First-principles data

When tetragonal Cr1 Mo2 Ta1 (P4mm) is calculated with r2SCAN, the mean Bader charge (Ta) is 0.48 e, the mean Bader charge (Mo) is -0.22 e and the mean Bader charge (Cr) is -0.04 e.
We ran r2SCAN on monoclinic C1 Fe2 La2 Si2 (C2/m) and found that its log moment slope with log volume is 1.58 and its hydrostatic bulk modulus is 76.3 GPa.
When Tl3YBi2Se6 (C2/m) is calculated with r2SCAN+rVV10, the field gradient Vzz (Y) is 1.12 ×10²¹ V/m², the field gradient's asymmetry (Y) is 0.08, the field gradient Vzz (Bi) is -3.07 ×10²¹ V/m², the field gradient's asymmetry (Bi) is 0.04, the quadrupole coupling size (Bi) is 31.3 MHz and the highest NQR line (Bi) is 5.22 MHz.
We ran HSE06 on monoclinic Cl6 Rb3 Ti1 (C2/c) and found that its sizes of the largest moments within atomic spheres (Ti) is 0.83 μB.